RPBE on r2SCAN geometries gives an Ir interstitial (Ir<sub>i</sub>) in Hf (space group P6<sub>3</sub>/mmc) (remark: not checked against measurements) an Ir defect formation energy (reference: elemental bulk Ir) of 0.97 eV.
optB86b-vdW on r2SCAN geometries predicts that Ni-site Pt (PtNi) in Ni<sub>2</sub>Si (space group Pnma) (most favorable crystallographically distinct site, rich conditions limited only by the pure elements or spontaneous vacancies, no other intermetallics or compounds included) (remark: not checked against measurements) has a dissolution energy of Pt from bulk Pt (Ni-rich) of 0.13 eV and a dissolution energy of Pt from bulk Pt (Si-rich) of -0.68 eV.
DD-PBE0 on r2SCAN geometries predicts that a single interstitial Ca atom in a-Si<sub>2</sub>N<sub>2</sub>O (charge state +2, E<sub>F</sub> at midgap, averaged over the lowest-energy site of each cell) (remark: not checked against measurements; a learned potential made the glass; the guest binds to a flaw of the glass in some cells) has a solution energy referenced to the isolated Ca atom of -3.59 eV.
HSE06 on r2SCAN geometries predicts that a single interstitial Rh atom in a-GeO<sub>2</sub> (charge state +2, E<sub>F</sub> at midgap, averaged over the lowest-energy site of each cell) (remark: not checked against measurements; a learned potential made the glass) has a solution energy referenced to the isolated Rh atom of -3.04 eV.
optB86b-vdW on r2SCAN geometries gives Si on B's site in ZrB2 (space group P6/mmm) (rich limits set by the pure elements or spontaneous vacancies, ignoring other compounds) (remark: not checked against measurements; may not be converged with the cell's size) a dissolution energy of Si from bulk Si (Zr-rich) of 0.60 eV and a dissolution energy of Si from bulk Si (B-rich) of 2.17 eV.
DFT-r2SCAN predicts that an extra Y atom in amorphous Cu50Ta50 (relaxed from the largest voids, mean over sites) (remark: not checked against measurements; a learned potential made the glass) has a solution energy with respect to elemental bulk Y of 0.89 eV.
DFT-r2SCAN predicts that Ru-site Pd (PdRu) in Al<sub>3</sub>Ru<sub>2</sub> (space group I4/mmm) (remark: not checked against measurements) has a Pd impurity formation energy, referenced to bulk Pd and bulk Ru of -0.31 eV.
optB86b-vdW on r2SCAN geometries gives Re on Al's site in Ni2Al3 (space group P-3m1) (the lowest of the inequivalent sites) (remark: not checked against measurements) a Re impurity formation energy, referenced to bulk Re and bulk Al of 2.58 eV.
r2SCAN+rVV10 on r2SCAN geometries predicts that a single interstitial La atom in a-MgAl<sub>2</sub>O<sub>4</sub> (charge state +3, E<sub>F</sub> at midgap, averaged over the lowest-energy site of each cell) (remark: not checked against measurements; a learned potential made the glass) has a solution energy with respect to elemental bulk La of -3.53 eV and a solution energy referenced to the isolated La atom of -7.75 eV.
RPBE on r2SCAN geometries gives N-site Pt (PtN) in Nb<sub>4</sub>N<sub>3</sub> (space group I4/mmm) (most favorable crystallographically distinct site, rich conditions limited only by the pure elements or spontaneous vacancies, no other intermetallics or compounds included) (remark: not checked against measurements) a dissolution energy of Pt from bulk Pt (Nb-rich) of 3.93 eV and a dissolution energy of Pt from bulk Pt (N-rich) of 5.76 eV.
optB86b-vdW on r2SCAN geometries gives a Nb interstitial (Nb<sub>i</sub>) in W<sub>2</sub>C (space group P-31m) (remark: not checked against measurements; it pushes an atom of W off its site) a Nb defect formation energy (reference: elemental bulk Nb) of 5.17 eV.
DFT-r2SCAN gives Si-site Mn (MnSi) in NiSi<sub>2</sub> (space group Fm-3m) (chemical potentials bounded by the elemental phases or spontaneous vacancy formation, competing compounds not considered) (remark: not checked against measurements) a dissolution energy of Mn from bulk Mn (Ni-rich) of -0.88 eV and a dissolution energy of Mn from bulk Mn (Si-rich) of -0.71 eV.
DFT-r2SCAN predicts that a single interstitial Rh atom in a-TeO<sub>2</sub> (charge state +3, E<sub>F</sub> at midgap, averaged over the lowest-energy site of each cell) (remark: not checked against measurements; a learned potential made the glass) has a solution energy with respect to elemental bulk Rh of 1.70 eV and a solution energy referenced to the isolated Rh atom of -3.71 eV.
DFT-r2SCAN predicts that an extra Ir atom in hydrogenated amorphous silicon carbide (SiC:H) with 42% H (charge -1, Fermi level at mid-gap, mean over cells' lowest sites) (remark: not checked against measurements; the glass is a bond-switching model) has a solution energy with respect to elemental bulk Ir of 0.58 eV and a solution energy referenced to the isolated Ir atom of -6.53 eV.
optB86b-vdW on r2SCAN geometries gives Hf-site Ca (CaHf) in HfC (space group Fm-3m) (chemical potentials bounded by the elemental phases or spontaneous vacancy formation, competing compounds not considered) (remark: not checked against measurements) a dissolution energy of Ca from bulk Ca (Hf-rich) of 3.61 eV and a dissolution energy of Ca from bulk Ca (C-rich) of 2.19 eV.
r2SCAN on r2SCAN+rVV10 geometries predicts that one triplet O2 molecule in amorphous hydrogenated silicon-rich nitride (SiN:H) with 13 atomic percent hydrogen (simulation cell Si<sub>52</sub>N<sub>56</sub>H<sub>16</sub>) (min.-energy site, 1 cell, d(center–nearest atom) = 2.04 Å in pristine glass, min. contact d(O···H) = 2.13 Å) (remark: not checked against measurements; the glass is a bond-switching model; the search can miss sites where the gas takes an electron or reacts) has a solution energy E<sub>sol</sub> (gas-phase reference, negative = bound) of 0.33 eV.